Computed values

compound  symmetry  functional  result
cesium zinc fluoride (Cs3ZnF6)  C2/m  r2SCAN  nearest neighbours (Zn–F) 1.95 Å; nearest neighbours (Cs–F) 2.77 Å
Sr-Pd-Sn compound Sr4Pd4Sn3  C2/c  r2SCAN  nearest neighbours (Pd–Sn) 2.66 Å; nearest neighbours (Sr–Pd) 3.09 Å
Gd3Cu2CmO8  P4mm  r²SCAN+U  nearest neighbours (Cu–O) 1.95 Å; nearest neighbours (Gd–O) 2.28 Å; nearest neighbours (Cm–O) 2.31 Å
Fe-Ni-Pt compound Fe2Ni3Pt  C2/m  r2SCAN  nearest neighbours (Fe–Ni) 2.43 Å; nearest neighbours (Fe–Pt) 2.55 Å
potassium terbium yttrium telluride (K2TbYTe4)  P2/m  r²SCAN+rVV10  nearest neighbours (Tb–Te) 3.10 Å; nearest neighbours (Y–Te) 3.10 Å; nearest neighbours (K–Te) 3.48 Å
B2GeS4  Cccm  r2SCAN  nearest neighbours (B–S) 1.92 Å; nearest neighbours (Ge–S) 2.88 Å
Ag-Sn compound Ag3Sn4  C2/m  r2SCAN  nearest neighbours (Ag–Sn) 2.83 Å; nearest neighbours (Ag–Ag) 2.90 Å
Hf-Ti-Ru-Rh compound HfTiRuRh  F-43m  r2SCAN  nearest neighbours (Hf–Rh) 2.74 Å; nearest neighbours (Hf–Ru) 2.74 Å; nearest neighbours (Ti–Ru) 2.74 Å
IK2NiO6  C2/m  r2SCAN  nearest neighbours (I–O) 1.86 Å; nearest neighbours (Ni–O) 1.90 Å; nearest neighbours (K–O) 2.78 Å
Sr-Pd-Pt-Bi compound SrPdPtBi2  P21/m  r²SCAN+rVV10  nearest neighbours (Pd–Bi) 2.70 Å; nearest neighbours (Pt–Bi) 2.78 Å; nearest neighbours (Sr–Pt) 3.17 Å
scandium gold silicide (ScAuSi)  P21/m  r2SCAN  nearest neighbours (Au–Si) 2.49 Å; nearest neighbours (Sc–Si) 2.73 Å
Ba-Cu-Sn compound BaCu2Sn  R-3m  r2SCAN  nearest neighbours (Cu–Sn) 2.63 Å; nearest neighbours (Ba–Cu) 3.18 Å
Ba3H2O5Y2  Imm2  r2SCAN  nearest neighbours (Y–O) 2.16 Å; nearest neighbours (Y–H) 2.49 Å; nearest neighbours (Ba–O) 2.68 Å
yttrium palladium aluminum silicide (Y2PdAl6Si4)  R-3m  r2SCAN  nearest neighbours (Al–Si) 2.49 Å; nearest neighbours (Pd–Al) 2.51 Å; nearest neighbours (Y–Si) 2.94 Å
Ga-Sn compound Ga5Sn4  I4/mmm  r2SCAN  nearest neighbours (Ga–Ga) 3.01 Å; nearest neighbours (Ga–Sn) 3.01 Å
Pd3Au3Zn2  P-62m  r2SCAN  nearest neighbours (Pd–Zn) 2.60 Å; nearest neighbours (Au–Zn) 2.73 Å
thallium promethium yttrium selenide (Tl3Pm2YSe6)  C2/m  r²SCAN+rVV10  nearest neighbours (Y–Se) 2.88 Å; nearest neighbours (Pm–Se) 2.94 Å; nearest neighbours (Tl–Se) 3.28 Å
La-Mg-Al compound La3Mg2Al  P4/mmm  r2SCAN  nearest neighbours (La–Al) 3.30 Å; nearest neighbours (La–Mg) 3.43 Å
Ba-Ag-Zn compound Ba5Ag2Zn5  C2/m  r2SCAN  nearest neighbours (Ag–Zn) 2.65 Å; nearest neighbours (Zn–Zn) 3.39 Å; nearest neighbours (Ba–Zn) 3.40 Å; nearest neighbours (Ba–Ag) 3.41 Å
rubidium barium protactinium oxide (RbBa2PaO5)  Immm  r2SCAN  nearest neighbours (Pa–O) 2.17 Å; nearest neighbours (Ba–O) 2.58 Å; nearest neighbours (Rb–O) 3.31 Å
Sc2InAl  Pmmm  r2SCAN  nearest neighbours (Sc–Sc) 3.00 Å; nearest neighbours (Sc–Al) 3.04 Å; nearest neighbours (Sc–In) 3.10 Å
RbTl2CeI8  P-1  r²SCAN+rVV10  nearest neighbours (Ce–I) 3.02 Å; nearest neighbours (I–I) 3.17 Å; nearest neighbours (Tl–I) 3.49 Å; nearest neighbours (Rb–I) 3.83 Å
In2O8Si2Sr  P21/c  r2SCAN  nearest neighbours (Si–O) 1.62 Å; nearest neighbours (In–O) 2.04 Å; nearest neighbours (Sr–O) 2.50 Å
Ce-Pd-In compound Ce2Pd4In5  P21/m  r2SCAN  nearest neighbours (Pd–In) 2.74 Å; nearest neighbours (Ce–Pd) 2.92 Å
Ag-Zn-Al compound Ag4ZnAl7  P-3m1  r2SCAN  nearest neighbours (Zn–Al) 2.69 Å; nearest neighbours (Ag–Al) 2.76 Å
Y-Mg compound Y4Mg3  I4/mmm  r2SCAN  nearest neighbours (Mg–Mg) 3.08 Å; nearest neighbours (Y–Mg) 3.35 Å
copper tantalum oxide (CuTaO3)  R-3  r2SCAN  nearest neighbours (Ta–O) 1.94 Å; nearest neighbours (Cu–O) 2.05 Å
Ce2Zn3Ge6  Cmcm  r2SCAN  nearest neighbours (Ge–Ge) 2.47 Å; nearest neighbours (Zn–Ge) 2.53 Å; nearest neighbours (Ce–Ge) 3.14 Å
CuGaMg3PdY3  P-6  r2SCAN  nearest neighbours (Mg–Cu) 2.69 Å; nearest neighbours (Mg–Ga) 2.92 Å; nearest neighbours (Mg–Pd) 2.96 Å; nearest neighbours (Y–Pd) 2.97 Å
Y2ZrRhPt2Zn3  Amm2  r2SCAN  nearest neighbours (Rh–Zn) 2.58 Å; nearest neighbours (Zr–Rh) 2.61 Å; nearest neighbours (Pt–Zn) 2.66 Å; nearest neighbours (Y–Pt) 2.94 Å
lanthanum scandium gallium oxide (La2ScGaO6)  P21/c  r2SCAN  nearest neighbours (Ga–O) 1.99 Å; nearest neighbours (Sc–O) 2.08 Å; nearest neighbours (La–O) 2.40 Å
Sr-Co-In compound Sr2CoIn3  P63/mmc  r2SCAN  nearest neighbours (Co–In) 2.90 Å; nearest neighbours (Sr–In) 3.41 Å